First-principles data

| crystal | case | method | remark | initial-state O 1s binding-energy shift (relative to its element's mean in the defect-free film) [eV] | initial-state O 1s binding-energy shift (relative to the same atom without the defect) [eV] |
|---|---|---|---|---|---|
| amorphous-phase InGaZnO₄ | O atom (bonded to 2 In and 1 Zn; to 3 In and 1 Zn without the defect; 1.89 Å from the defect) at interstitial H (charge +1; as a hydroxyl; nearest metals Zn at 2.5 Å, Zn at 2.5 Å, In at 2.6 Å, In at 2.8 Å and In at 3.1 Å) | r²SCAN | not checked against measurements; a learned potential made the glass; includes a lasting rearrangement of the glass; without the cell's charged background, about 0.2 eV higher per unit of positive charge; with the core hole its sign may differ | -0.01 | 0.20 |